DFT results

Formula & Space group & Functional & Remark & Enthalpy of mixing ΔH_mix from the I4/mmm end members Ba3PdO4 and Pb3PdO4 [meV atom⁻¹] \\
\hline
Ba2O4PbPd & I4/mmm, tetragonal & GGA-PBEsol & doubtful: two programs disagree under PBEsol & -91.00 \\
BaO4Pb2Pd & I4/mmm, tetragonal & HSE & doubtful: it includes the strain energy of another functional's geometry & 56.57 \\